DFT-PBE run on RbInTe2 (rubidium indium telluride) (I4/mcm) finished: cell volume per atom = 38.6 Å^3/atom
DFT-r2SCAN run on MnIn3P4 (manganese indium phosphide) (I-42m) finished: maximum local magnetic moment = 3.74 Bohr magnetons, saturation magnetisation μ_0M_s = 0.24 T, magnitude of the spin polarization at the Fermi level = 100 %, E(lowest non-FM order) − E(FM) = 53 meV per magnetic atom
r²SCAN+U run on K3Ni2PdF9 (potassium nickel palladium fluoride) (P4/mmm) finished: heat of formation = -2.48 eV/atom
DFT-r2SCAN run on Li2Cu2IrO6 (lithium copper iridium oxide) (C2/m) finished: computed E_g^dir = 0.58 eV
DFT-r2SCAN run on Na5FeS4 (P21/m) finished: crystal density = 2.25 g/cm³, formation energy ΔE_cp relative to the most competing phases = 22 meV atom⁻¹, E_coh per atom = 3.33 eV/atom
DFT-r2SCAN run on RbTl2F7 (rubidium thallium fluoride) (I4/mmm) finished: cell volume per atom = 15.0 Å^3/atom
DFT-r2SCAN run on Zr5Bi3Se (zirconium bismuth selenide) (P63/mcm), nonmagnetic calculation finished: heat of formation = -0.67 eV/atom
DFT-r2SCAN run on Sr2LaAlO5 (I4/mcm) finished: net spin moment = 0.00 μB/atom
r²SCAN+rVV10 run on Br2H2Si (Fdd2) finished: cell volume per atom = 22.9 Å^3/atom
DFT-r2SCAN run on CeCo2Ni2Al intermetallic (Cmmm) finished: cell volume per atom = 14.0 Å^3/atom
DFT-HSE06 run on Tl2TiF6 (thallium titanium fluoride) (P-3m1) finished: cell volume per atom = 17.3 Å^3/atom
DFT-r2SCAN run on Co4NiPt intermetallic (P21/m) finished: maximum local magnetic moment = 2.06 Bohr magnetons, saturation magnetisation μ_0M_s = 1.45 T, magnitude of the spin polarization at the Fermi level = 52 %, E(lowest non-FM order) − E(FM) = 65 meV per magnetic atom
DFT-r2SCAN run on Na3Pt10Si5 (sodium platinum silicide) (R32) finished: computed bandgap energy = 0.00 eV
HSE06+D3 run on PbLu2Se4 (lead lutetium selenide) (Cmc21) finished: computed bandgap energy = 1.87 eV
r²SCAN+U run on KLa2NiO5 (potassium lanthanum nickel oxide) (P21/c) finished: computed bandgap energy = 1.38 eV
HSE06+D3 run on CsAuO (cesium gold oxide) (I4/mmm) finished: heat of formation = -0.80 eV/atom
DFT-PBE run on CaSiH6 (R-3) finished: cell volume per atom = 8.8 Å^3/atom
r²SCAN+rVV10 run on Li2MgPd3In2 (Pm) finished: computed bandgap energy = 0.00 eV
DFT-r2SCAN run on CaCu2O4 (P-1) finished: cell volume per atom = 13.3 Å^3/atom
DFT-r2SCAN run on GdAu2Ge2 (gadolinium gold germanide) (I4/mmm) finished: maximum local magnetic moment = 7.11 Bohr magnetons, saturation magnetisation μ_0M_s = 0.00 T, magnitude of the spin polarization at the Fermi level = 0.0 %, E(lowest non-FM order) − E(FM) = -10 meV per magnetic atom
HSEsol run on LaCuMgS3 (Cmcm) finished: heat of formation = -1.67 eV/atom
DFT-HSE06 run on KN3Si2 (C2/c) finished: computed E_g^dir = 5.27 eV
DFT-PBE run on elpasolite cesium silver indium chloride finished: net spin moment = 0.00 μB/atom
r²SCAN+rVV10 run on ordered In0.5Al0.5Se (I4/mcm) finished: net spin moment = 0.00 μB/atom
an optimally tuned hybrid run on LiCaN (lithium calcium nitride) (Pnma) finished: computed bandgap energy = 2.63 eV
PBEsol+DMFT at 600 K run on Sr2CrVO6 (strontium chromium vanadium oxide) (Fm-3m), double counting: following, kelvin: 600 finished: magnetic-ion share of the DOS at whichever edge of that gap has the smaller share = 7 %
DFT-r2SCAN run on BaCu2As2 (barium copper arsenide) (I4/mmm) finished: logarithmic average phonon frequency ω_log in r2SCAN = 6.3 meV, London magnetic penetration depth of the defect-free crystal from r2SCAN = 66 nm, intrinsic coherence length ξ_0 from r²SCAN = 64 nm, Fermi-surface variation of the superconducting energy gap Δ calculated with r2SCAN = 85 %, twice the first moment of the Eliashberg function α²F(ω) in r2SCAN = 115 meV²
DFT-r2SCAN run on LaSbTe (Pnma) finished: crystal density = 6.75 g/cm³, formation energy ΔE_cp relative to the most competing phases = -90 meV atom⁻¹, E_coh per atom = 4.40 eV/atom, D(E_F) = 0.03 per eV per atom
DFT-r2SCAN run on LiSrGaAs2 (P2/m) finished: crystal density = 4.56 g/cm³, E_coh per atom = 3.34 eV/atom
DFT-r2SCAN run on SrTi2O5 (strontium titanium oxide) (Pmmn) finished: formation energy ΔE_cp relative to the most competing phases = 16 meV atom⁻¹
DFT-PBE run on CsNaBi3F11 (cesium sodium bismuth fluoride) (P1) finished: heat of formation = -2.49 eV/atom
DFT-HSE06 run on AcBaHfO6Sc (R3) finished: net spin moment = 0.00 μB/atom